Compound	Symmetry	Functional	Result	observed
O32 Ti13 Zn6	P2/m, no. 10	HSE	crystal density 4.54 g/cm3; energy above the convex hull of competing phases 78 meV atom⁻¹	-
BaLa2W6Si6C3	P4/mmm	r²SCAN	crystal density 9.46 g/cm3; energy above the convex hull of competing phases 53 meV atom⁻¹; cohesive energy Ec 6.36 eV per atom; electronic density of states at the Fermi level N(EF) 0.35 per eV per atom	-
Li1 Mg1 O16 Sn2 Ta3 W1	P-42_1m, no. 113	r²SCAN	crystal density 7.52 g/cm3; energy above the convex hull of competing phases 21 meV atom⁻¹; cohesive energy Ec 6.26 eV per atom	-
Cs3 N8 Si2 W2	P-4m2, no. 115	r²SCAN	crystal density 5.54 g/cm3; energy above the convex hull of competing phases 48 meV atom⁻¹; cohesive energy Ec 5.17 eV per atom; electronic density of states at the Fermi level N(EF) 0.28 per eV per atom	-
Ag1 Ga6 Sr1	P4/mmm, no. 123	r²SCAN	crystal density 6.29 g/cm3; energy above the convex hull of competing phases 9 meV atom⁻¹; cohesive energy Ec 3.00 eV per atom; electronic density of states at the Fermi level N(EF) 0.26 per eV per atom	-
Ni13MnO14	P-1	r²SCAN+U	crystal density 6.67 g/cm3; energy above the convex hull of competing phases 5 meV atom⁻¹	-
Hf5Ru8In5	I4/m	r²SCAN	crystal density 11.60 g/cm3; energy above the convex hull of competing phases 143 meV atom⁻¹; cohesive energy Ec 5.68 eV per atom; electronic density of states at the Fermi level N(EF) 0.54 per eV per atom	-
N3 Nb2 Zr1	P6_3/mmc, no. 194	r²SCAN	crystal density 7.91 g/cm3; energy above the convex hull of competing phases 96 meV atom⁻¹; cohesive energy Ec 6.93 eV per atom; electronic density of states at the Fermi level N(EF) 0.42 per eV per atom	-
Ge3 Pu1 Y3	C2, no. 5	r²SCAN	crystal density 6.95 g/cm3; cohesive energy Ec 4.80 eV per atom; electronic density of states at the Fermi level N(EF) 0.13 per eV per atom	-
Mn1 O4 U1	Cmmm, no. 65	r²SCAN	crystal density 7.67 g/cm3; energy above the convex hull of competing phases 35 meV atom⁻¹; cohesive energy Ec 6.23 eV per atom; electronic density of states at the Fermi level N(EF) 0.04 per eV per atom	Mn1 O4 U1 (Imma): density = 7.57 g/cm³ (X-ray density)
TiTa2Co3Si2P	Imm2	r²SCAN+rVV10	crystal density 8.82 g/cm3; energy above the convex hull of competing phases 125 meV atom⁻¹; cohesive energy Ec 6.22 eV per atom	-
Ba3 In2 O4 Y1	P4/nmm, no. 129	r²SCAN	crystal density 5.82 g/cm3; energy above the convex hull of competing phases 64 meV atom⁻¹; cohesive energy Ec 5.06 eV per atom; electronic density of states at the Fermi level N(EF) 0.06 per eV per atom	-
Co1 Na1 O4 Ti1	P-1, no. 2	r²SCAN	crystal density 4.04 g/cm3; energy above the convex hull of competing phases 30 meV atom⁻¹; cohesive energy Ec 5.45 eV per atom	-
O17 V7 Zn1	C2, no. 5	r²SCAN+U	crystal density 3.18 g/cm3; energy above the convex hull of competing phases 16 meV atom⁻¹	-
Gd3 O4	P-3m1, no. 164	r²SCAN	crystal density 8.08 g/cm3; energy above the convex hull of competing phases 45 meV atom⁻¹; cohesive energy Ec 6.85 eV per atom	-
Cd1 Pd5	C2/m, no. 12	r²SCAN	crystal density 11.48 g/cm3; energy above the convex hull of competing phases 1 meV atom⁻¹; cohesive energy Ec 3.80 eV per atom; electronic density of states at the Fermi level N(EF) 1.23 per eV per atom	-
Zn3V2O8	P21/c	r²SCAN	crystal density 4.08 g/cm3; energy above the convex hull of competing phases 18 meV atom⁻¹; cohesive energy Ec 4.94 eV per atom	Zn3V2O8 (Cmce): density = 5000 kg/m³
Cs1 Ir2 S4	Pm, no. 6	r²SCAN+rVV10	crystal density 6.23 g/cm3; energy above the convex hull of competing phases 55 meV atom⁻¹; cohesive energy Ec 4.72 eV per atom; electronic density of states at the Fermi level N(EF) 0.57 per eV per atom	-
Al1 Ba3 Br1 Te4	I4/mcm, no. 140	r²SCAN+rVV10	crystal density 5.35 g/cm3; energy above the convex hull of competing phases 1 meV atom⁻¹; cohesive energy Ec 4.21 eV per atom	-
Ba4 N4 Ta1	P-1, no. 2	r²SCAN	crystal density 6.27 g/cm3; energy above the convex hull of competing phases 5 meV atom⁻¹; cohesive energy Ec 4.98 eV per atom	-
Br1 C7 Ga4 Sc2 Zr10	R3m, no. 160	r²SCAN	crystal density 6.13 g/cm3; energy above the convex hull of competing phases 50 meV atom⁻¹; cohesive energy Ec 6.36 eV per atom; electronic density of states at the Fermi level N(EF) 0.25 per eV per atom	-
Ge1 S1 Se1	P-1, no. 2	r²SCAN+D4	crystal density 3.85 g/cm3; energy above the convex hull of competing phases 13 meV atom⁻¹	Ge1 S1 Se1 (α): density = 4 g/cm³
O15 Pb5 Ti4 Zr1	Cmm2, no. 35	r²SCAN	crystal density 7.73 g/cm3; energy above the convex hull of competing phases 10 meV atom⁻¹; cohesive energy Ec 5.82 eV per atom	-
NaLiTa7C6N2	P3m1	r²SCAN	crystal density 11.35 g/cm3; energy above the convex hull of competing phases 30 meV atom⁻¹; cohesive energy Ec 7.41 eV per atom; electronic density of states at the Fermi level N(EF) 0.25 per eV per atom	-